First-principles data

Compound & Symmetry & Method & Heat of formation [eV per atom] & expt. \\
\hline
K2CdO2 & #139 & r2SCAN meta-GGA & -1.24 & - \\
TlCu2ICl2 & #11 & r²SCAN+rVV10 & -0.69 & - \\
Ga2HfZrSe2 & P4mm & r²SCAN+rVV10 & -1.05 & - \\
ThSnBr6 & #163 & r²SCAN+rVV10 & -1.49 & - \\
YAlSi & #63 & r2SCAN meta-GGA & -0.67 & - \\
Li2CaO2 & #164 & r2SCAN meta-GGA & -2.45 & - \\
LiBa2Pt2 & Immm & DFT (PBE) & -0.65 & - \\
MgHg2 & #139 & r2SCAN meta-GGA & -0.14 & formation enthalpy -60.5 kJ/mol, or -0.209 eV/atom (298 K, Knudsen effusion mass spectrometry) \\
Na2Th5(CN2)2N6 & P-3m1 & r2SCAN meta-GGA & -1.36 & - \\
CaF2-type PtGa2 & - & r2SCAN meta-GGA & -0.63 & - \\
BaIr2Ge2 & #139 & r2SCAN meta-GGA & -0.70 & - \\
HfSiO4 & #141 & r2SCAN meta-GGA & -3.45 & formation enthalpy -3.5422 eV/atom (hafnon (zircon structure), 298 K, drop solution calorimetry) \\
Ti4MoC3N2 & #166 & r2SCAN meta-GGA & -1.20 & - \\
zinc-blende CuI & - & PBE0 & -0.39 & formation enthalpy -67.8 kJ/mol (298.15 K) \\
Lu2Ru2Al & C2/c & BEEF-vdW & -0.49 & - \\
LaAg3O6 & #12 & r²SCAN+rVV10 & -1.03 & - \\
LaRu2P & #63 & r2SCAN meta-GGA & -0.82 & - \\
TbSeS & #14 & r2SCAN meta-GGA & -1.93 & - \\
RbNaAl2GeSi & #129 & r2SCAN meta-GGA & -0.18 & - \\
LaRhCuSn2 & P4/nmm & r2SCAN meta-GGA & -0.66 & - \\
CuCdI3 & P-31m & r²SCAN+rVV10 & -0.47 & - \\
CaCu5-type ThIr5 & - & r²SCAN+rVV10 & -0.43 & - \\
CoNiP & #62 & DFT-LDA & -0.71 & - \\
Pd2Ag3Au4 & Cm & r²SCAN+rVV10 & -0.09 & - \\